[PBEsol] KVHFI2 in No. 47: ΔHf = -1.1 eV atom⁻¹